| Formula | Space group | Method | Calculated E_g [eV] |
|---|---|---|---|
| Ti2NbN3 | Immm | hybrid DFT (HSE06) | 0.00 |
| Li3LaAs2 | P-3m1 | DFT (r2SCAN) | 0.79 |